{"compound": "Rb3Bi2", "space_group": "C2/c, no. 15", "method": "DFT (r2SCAN)", "D(E) averaged from about 0.2 eV below to about 0.2 eV above E_F [states/eV per atom]": 0.948}
{"compound": "Zr3TaAl2C2", "space_group": "P3m1, no. 156", "system": "[0001] axis strained uniaxially by +0.75%", "method": "DFT (r2SCAN)", "D(E) averaged from about 0.2 eV below to about 0.2 eV above E_F [states/eV per atom]": 0.340, "strain energy per atom [meV per atom]": 0.552, "uniaxial normal stress (compression negative) [GPa]": 1.491}
{"compound": "In4PAsSb2", "space_group": "R3m, no. 160", "system": "+2% (0001) biaxial strain", "method": "DFT-PBE", "remark": "doubtful", "D(E) averaged from about 0.2 eV below to about 0.2 eV above E_F [states/eV per atom]": 0.055}
{"compound": "AlCd2", "space_group": "I4/mmm, no. 139", "system": "in the AlAu2 lattice", "method": "DFT (r2SCAN)", "D(E) averaged from about 0.2 eV below to about 0.2 eV above E_F [states/eV per atom]": 0.362}
{"compound": "ZrN", "space_group": "P63/mmc", "method": "DFT (r2SCAN)", "D(E) averaged from about 0.2 eV below to about 0.2 eV above E_F [states/eV per atom]": 0.265}
{"compound": "HfZrTiTe6", "space_group": "R3, no. 146", "method": "PBE+D3(BJ)", "D(E) averaged from about 0.2 eV below to about 0.2 eV above E_F [states/eV per atom]": 0.396}
{"compound": "TiNb4CN4", "space_group": "C2/m, no. 12", "system": "[100] axis strained uniaxially by +1%", "method": "DFT-PBEsol", "D(E) averaged from about 0.2 eV below to about 0.2 eV above E_F [states/eV per atom]": 0.417, "strain energy per atom [meV per atom]": 1.096, "uniaxial normal stress (compression negative) [GPa]": 3.361}
{"compound": "Ni3Zn3Ge2", "space_group": "Pm, no. 6", "system": "+1.5% (001) biaxial strain", "method": "DFT-PBE", "D(E) averaged from about 0.2 eV below to about 0.2 eV above E_F [states/eV per atom]": 0.400}
{"compound": "CaPd2P2", "space_group": "I4/mmm, no. 139", "method": "DFT-PBE", "D(E) averaged from about 0.2 eV below to about 0.2 eV above E_F [states/eV per atom]": 0.375}
{"compound": "IrCo2Pt", "space_group": "C2/m, no. 12", "system": "+1% (001) biaxial strain", "method": "DFT-PBE", "D(E) averaged from about 0.2 eV below to about 0.2 eV above E_F [states/eV per atom]": 1.163, "average electron speed at the Fermi level [10⁵ m/s]": 3.238, "spin polarisation near the Fermi level [%]": -39.30, "highest spin moment of any atom [Bohr magnetons]": 1.897}
{"compound": "NiCuSn3", "space_group": "P3m1, no. 156", "method": "BLYP", "D(E) averaged from about 0.2 eV below to about 0.2 eV above E_F [states/eV per atom]": 0.534}
{"compound": "LiCrNBr", "space_group": "P-6m2, no. 187", "system": "4 GPa", "method": "vdW-DF-cx", "D(E) averaged from about 0.2 eV below to about 0.2 eV above E_F [states/eV per atom]": 0.447, "spin polarisation near the Fermi level [%]": 83.39, "highest spin moment of any atom [Bohr magnetons]": 2.134}
{"compound": "Si3C2Ge", "space_group": "Imm2, no. 44", "method": "PBE+D3(BJ)", "D(E) averaged from about 0.2 eV below to about 0.2 eV above E_F [states/eV per atom]": 0.131}
{"compound": "NbWS4", "space_group": "P-6m2, no. 187", "system": "sheared by +3.38% between the [1-100] and [11-20] axes", "method": "PBE+D3(BJ)", "D(E) averaged from about 0.2 eV below to about 0.2 eV above E_F [states/eV per atom]": 0.421, "strain energy per atom [meV per atom]": 5.022, "τ_shear [GPa]": 2.616}
{"compound": "NbC (niobium(IV) carbide)", "space_group": "F-43m, no. 216", "system": "[111] axis strained uniaxially by +1.5%", "method": "DFT (LDA)", "D(E) averaged from about 0.2 eV below to about 0.2 eV above E_F [states/eV per atom]": 0.514, "average electron speed at the Fermi level [10⁵ m/s]": 5.234}
{"compound": "Pt3PdGeSi3", "space_group": "Pm", "method": "DFT (r2SCAN)", "D(E) averaged from about 0.2 eV below to about 0.2 eV above E_F [states/eV per atom]": 0.240}